compound & space group & system & functional & remark & result & experimental value \\
\hline
3R-molybdenum disulfide & - & at 2 GPa & GW (G0W0 from PBE) & - & calculated lowest direct band-gap energy E$_{dir}$ 2.333 eV & - \\
GaAl$_{2}$As$_{3}$ & P3m1 & - & PBE & - & calculated band gap 0.94 eV & - \\
ordered Hf$_{0.4}$Ti$_{0.6}$N & R$\bar{3}$m & +0.8% uniaxial strain along [0001] & PET-OMat-S (machine-learned potential) & - & E(ε) − E(0) 0.692 meV per atom; applied uniaxial stress (σ > 0 for tension) 2.638 GPa & - \\
MnCoPd$_{3}$Ni$_{3}$ & P$\bar{4}$m2 & -1.5% biaxial strain in the (100) plane & PET-OMat-S (machine-learned potential) & - & cell volume per atom 12.8 A^3/atom & - \\
BaAg2Pb & R-3m & - & PBEsol & - & density of states within about 0.2 eV of the Fermi energy 0.325 states/eV per atom; mean magnitude of the group velocity on the Fermi surface 6.639 10⁵ m/s & - \\
scheelite-type sodium perrhenate & - & - & PBEsol & - & ΔE$_{f}$ -1.78 eV/atom & formation enthalpy = -249.4 kcal/mol, or -1.803 eV/atom (298 K) \\
SrPtAs & P63/mmc & - & PBE & - & a 4.295 Å; unit-cell parameter c 9.099 Å; theoretical density 8.169 g/cm^3; mean nearest-neighbour distance 2.775 Å; distance from arsenic to the closest atom in its first coordination shell 2.480 Å; first-shell As bond distance (max.) 2.480 Å & a = 4.246, c = 8.967 Å (modified Ni2In type) \\
Cd$_{2}$SnSe$_{2}$Te & P3m1 & at 6 GPa & LDA (VWN) & - & density of states within about 0.2 eV of the Fermi energy 0.148 states/eV per atom & - \\
VNbN & P3m1 & - & PBEsol & - & theoretical density 7.327 g/cm^3; mean nearest-neighbour distance 2.049 Å; a 2.995 Å; unit-cell parameter c 4.605 Å; average of the 3 shortest interatomic distances from the V site 2.005 Å & - \\
Mg3Zn5Se2Te6 & R3m & - & PET-OMat-S (machine-learned potential) & - & polycrystalline shear modulus in the Voigt-Reuss-Hill approximation 17.28 GPa; Hill Young's modulus E$_{H}$ 45.35 GPa; ν$_{VRH}$ 0.312; isotropic aggregate V$_{P}$ 3.697 km s⁻¹; S-wave velocity of the polycrystalline material 1.933 km s⁻¹; Debye temperature (elastic) 207.9 K & - \\
ordered Mg$_{0.25}$Cd$_{0.75}$Te & Cm & +2.4% biaxial strain in the (010) plane, other dimensions held & LDA & - & E(ε) − E(0) 10.99 meV per atom; half-trace of the in-plane stress tensor (compression negative) 2.085 GPa & - \\
Sn2GeSi3N8 & Pm & - & PET-OMAD-S (machine-learned potential) & - & ΔE$_{f}$ -0.53 eV/atom & - \\
ordered HgS$_{0.5}$Se$_{0.5}$ & P$\bar{4}$m2 & - & PET-OMAD-S (machine-learned potential) & - & polycrystalline shear modulus in the Voigt-Reuss-Hill approximation 13.48 GPa; Hill Young's modulus E$_{H}$ 37.31 GPa; elastic stiffness c11 79.01 GPa; elastic stiffness c12 33.28 GPa; elastic stiffness c13 48.24 GPa; elastic stiffness c33 63.40 GPa & - \\
In3Al2As5 & Imm2 & - & MACE-MPA-0 (machine-learned potential) & without LO-TO splitting & highest-frequency Γ mode without LO–TO splitting 334 cm-1 & - \\
rock-salt HfN & Fm-3m & - & PW91 & without LO-TO splitting & highest-frequency Γ mode without LO–TO splitting 464 cm-1 & - \\
Ga$_{2}$NP & P3m1 & - & PET-OMat-S (machine-learned potential) & - & cell volume per atom 16.1 A^3/atom & - \\
NbWTaSi$_{6}$ & Fmm2 & - & PBEsol & - & ΔE$_{f}$ -0.51 eV/atom & - \\
Sc$_{2}$BiAlO$_{6}$ & P$\bar{6}$m2 & - & r2SCAN & - & ΔE$_{f}$ -2.75 eV/atom & - \\
InSbNP & P3m1 & +1% biaxial strain in the (0001) plane & PBE+D3(BJ) & - & E(ε) − E(0) 2.682 meV per atom; half-trace of the in-plane stress tensor (compression negative) 1.922 GPa & - \\
ordered Mg$_{0.25}$Cd$_{0.5}$Zn$_{0.25}$O & P3m1 & -1.5% biaxial strain in the (11-20) plane & AM05 & - & CBM effective mass 0.12 m_0 & - \\
Zn$_{2}$TiGeO$_{6}$ & R3 & - & rigid-ion Morse (force field) & - & polycrystalline shear modulus in the Voigt-Reuss-Hill approximation 113.7 GPa; Hill Young's modulus E$_{H}$ 290.7 GPa; elastic stiffness c11 385.8 GPa; elastic stiffness c12 143.5 GPa; elastic stiffness c13 131.4 GPa; elastic stiffness c33 385.3 GPa & - \\
Hf$_{2}$Nb$_{3}$CN$_{4}$ & Cm & - & PET-MAD-S 1.6 (machine-learned potential) & without LO-TO splitting & highest-frequency Γ mode without LO–TO splitting 646 cm-1 & - \\
LiPTe2 & R3m & - & PBE & - & theoretical density 4.007 g/cm^3; mean nearest-neighbour distance 2.614 Å; a 4.681 Å; unit-cell parameter c 19.20 Å; average of the 4 shortest interatomic distances from the P site 2.688 Å & - \\
CrTiCN & P4/mmm & -3% uniaxial strain along [100] & LDA & not the ground state & cell volume per atom 8.6 A^3/atom & - \\